DFT results

With LDA, we obtain for Nb5Ir7 (space group Pmm2) (at 12 GPa) a calculated band gap of 0.00 eV.

With BEEF-vdW, we obtain for VPd$_3$ (space group Pm$\bar{3}$m, No. 221) (+4.5% uniaxial deformation along [001], cell otherwise fixed) a magnetic moment of 0.36 μB per atom.